Relaxed structures from a DFT study of the aqueous cleavage of the Si-O bond of Si(OSiH3)(OH)2-OSiH3 (a cluster model of SiO2) by acid hydrolysis with H3O⁺; 6 further explicit waters

They can include metastable forms and fragments. Learned potentials proposed many of the starting structures.

The reactants' complex (23 H, 11 O and 3 Si atoms, charge +1, singlet), relaxed in B3LYP-D4 in a continuum of water:
37
pbc="F F F"
O -0.713 0.217 1.058
Si -1.196 -1.007 0.085
O -0.704 -0.815 -1.46
O -0.57 -2.359 0.714
Si 0.054 -3.202 1.985
O -2.812 -1.084 0.01
Si -4.281 -0.755 0.679
O 1.898 0.461 1.822
O 1.774 2.718 0.234
O 3.27 -1.351 0.316
O 1.7 1.782 -2.106
O 1.951 -0.789 -1.914
O -1.008 2.719 0.151
O -0.892 1.76 -2.436
H -0.889 1.156 0.774
H 0.27 -0.882 -1.648
H 1.442 -3.603 1.653
H -0.775 -4.408 2.208
H 0.056 -2.356 3.202
H -4.199 0.484 1.489
H -5.256 -0.575 -0.421
H -4.696 -1.887 1.54
H -1.344 1.936 -3.276
H 2.014 0.525 2.783
H 0.934 0.307 1.671
H 1.939 1.968 0.855
H 3.114 -2.248 0.648
H 2.476 -1.065 -1.104
H 2.805 -0.751 0.951
H 1.789 2.167 -1.13
H 0.716 1.855 -2.338
H 2.324 -1.267 -2.67
H 1.884 0.781 -2.055
H -1.73 3.296 0.444
H 0.813 2.905 0.336
H -1.142 2.565 -0.812
H -1.015 0.802 -2.237

The products' complex (23 H, 11 O and 3 Si atoms, charge +1, singlet), relaxed in B3LYP-D4 in a continuum of water:
37
pbc="F F F"
O 0.276 1.297 -1.345
Si 0.286 -0.275 -1.802
O 1.763 -0.942 -1.893
O -0.353 -0.322 -3.287
Si -1.186 0.372 -4.526
O 0.877 1.631 1.223
Si 2.355 1.584 1.973
O 3.001 -2.064 0.308
O -2.313 2.376 -1.181
O -0.598 -1.17 -0.736
O 0.041 -1.449 3.312
O -2.734 0.108 0.219
O 0.563 -2.569 1.117
O -1.311 0.716 2.437
H 0.542 1.483 -0.403
H 2.225 -1.286 -1.095
H -0.569 -0.062 -5.8
H -1.125 1.848 -4.412
H -2.598 -0.075 -4.474
H 3.313 2.204 1.031
H 2.768 0.187 2.26
H 2.32 2.342 3.248
H 1.54 -2.434 0.905
H 3.577 -2.818 0.096
H 3.525 -1.488 0.889
H -2.713 2.483 -2.057
H -1.378 2.125 -1.352
H -1.443 -0.767 -0.387
H 0.062 1.327 1.713
H -0.52 -0.662 3.082
H -0.504 -2.009 3.886
H -3.623 -0.278 0.19
H -2.76 0.942 -0.322
H 0.353 -2.122 2.04
H 0.061 -2.049 0.402
H -1.78 1.315 3.037
H -1.941 0.499 1.703

An intermediate (23 H, 11 O and 3 Si atoms, charge +1, singlet), relaxed in B3LYP-D4 in a continuum of water:
37
pbc="F F F"
O -0.85 -0.736 0.249
Si -0.442 0.669 -0.612
O -1.645 1.605 -1.26
O 1.114 1.195 -0.458
Si 2.462 1.296 -1.397
O -0.187 -0.194 -2.087
Si -0.798 -0.042 -3.608
O -0.722 1.606 1.055
O 1.271 1.187 2.887
O -3.267 -1.133 1.63
O -2.989 1.465 2.343
O 2.61 -2.23 0.708
O 0.814 -1.303 2.187
O 1.428 -2.44 -1.705
H -0.84 -1.528 -0.314
H -2.007 2.314 -0.71
H 2.139 1.858 -2.731
H 3.097 -0.031 -1.566
H 3.409 2.2 -0.702
H -2.254 -0.327 -3.642
H -0.558 1.312 -4.163
H -0.098 -1.039 -4.455
H 0.858 -1.658 -1.887
H 0.001 1.52 1.724
H -1.606 1.553 1.546
H 1.107 1.449 3.808
H 2.141 1.554 2.659
H -3.961 -1.345 0.987
H -2.445 -1.046 1.099
H -3.267 0.539 2.124
H -3.666 2.041 1.956
H 3.356 -1.619 0.601
H 1.615 -1.677 1.608
H 0.085 -1.116 1.511
H 1.076 -0.397 2.543
H 0.829 -3.202 -1.735
H 2.189 -2.3 -0.195

An intermediate (23 H, 11 O and 3 Si atoms, charge +1, singlet), relaxed in B3LYP-D4 in a continuum of water:
37
pbc="F F F"
O 0.006 1.163 0.656
Si -1.078 0.054 0.09
O -2.705 0.328 0.137
O -0.438 -1.358 -0.418
Si -0.396 -2.996 -0.416
O -1.298 -0.591 1.829
Si -2.757 -0.776 2.68
O 2.402 -0.009 1.377
O 1.425 0.627 -2.618
O 1.138 2.921 -1.11
O 3.024 -0.951 -1.147
O -1.473 3.242 -1.89
O -1.011 0.686 -1.664
O 0.763 -1.421 2.994
H 0.379 1.832 0.029
H -3.158 0.589 -0.678
H -1.235 -3.515 -1.522
H -0.896 -3.53 0.874
H 1.01 -3.419 -0.62
H -3.372 0.541 2.927
H -3.66 -1.685 1.95
H -2.334 -1.394 3.957
H -0.432 -0.947 2.314
H 3.04 0.602 1.776
H 1.604 0.532 1.164
H 1.601 0.508 -3.564
H 1.921 3.426 -0.844
H -0.532 3.441 -1.683
H 1.446 2.238 -1.749
H 2.025 -0.005 -2.131
H 2.771 -1.887 -1.162
H 2.851 -0.655 -0.221
H -1.62 3.571 -2.79
H -1.282 1.652 -1.811
H -0.11 0.58 -2.106
H 0.868 -2.381 2.902
H 1.511 -1.011 2.488

An intermediate (23 H, 11 O and 3 Si atoms, charge +1, singlet), relaxed in B3LYP-D4 in a continuum of water:
37
pbc="F F F"
O -0.959 1.294 0.682
Si -1.247 -0.093 -0.212
O 0.019 -0.943 -0.903
O -2.707 -0.86 -0.06
Si -4.271 -0.707 -0.555
O -0.8 -1.046 1.393
Si -1.853 -2.076 2.22
O 1.554 1.828 1.525
O 0.454 2.363 -2.452
O 2.458 2.098 -0.89
O 2.403 -1.918 -0.073
O 3.717 -0.032 -1.511
O -1.626 0.836 -1.63
O 1.553 -0.826 2.288
H -1.161 2.105 0.189
H 0.207 -0.677 -1.815
H -4.811 0.616 -0.159
H -5.045 -1.782 0.105
H -4.366 -0.856 -2.028
H -1.054 -2.538 3.379
H -3.04 -1.341 2.697
H -2.226 -3.233 1.383
H 0.167 -0.945 1.777
H 1.629 2.597 2.111
H 0.588 1.705 1.338
H 0.16 3.286 -2.498
H 1.635 2.196 -1.504
H 2.136 2.02 0.072
H 2.968 1.234 -1.136
H 2.527 -2.866 -0.237
H 1.488 -1.698 -0.383
H 3.332 -0.786 -0.991
H 4.651 0.017 -1.256
H -1.921 0.341 -2.408
H -0.344 1.838 -2.173
H 2.045 -1.283 1.566
H 1.739 0.131 2.153
